DFT results

Crystal & Case & Theory & Remark & non-dissociative adsorption energy (negative if bound) [eV] \\
\hline
clean TiN (100) facet & Mo(CO)6 adsorbed on a full inhibitor layer of (dimethylamino)dimethyl(octyl)silane (bound by SiMe2(nOct)(NMe2) → SiC12H28N* + ½ H2; 1.1 per nm²), A = 1.78 nm² per cell & rev-vdW-DF2//r2SCAN+rVV10 & not checked against measurements & -0.72 \\